Computed values

According to DFT-HSE06, the (1 0 0) Ca₂MnO₈Ta₂ surface (space group C2/c) (terminated by half a layer of Mn over O, from the bulk band edges) has an ionization potential of 5.84 eV.
According to DFT-HSE06, the (1 0 1̄) Ag₂O₄SiZn surface (space group Pc) (terminated by O over 2 O, from the bulk band edges) has an ionization potential of 7.22 eV.